First-principles data

Q: What does DFT-PBEsol give for CoNi$_2$Cu (space group P4/mmm) (cell parameters taken from CoPt$_2$Cu)?
A: The calculated bandgap energy is 0.00 eV.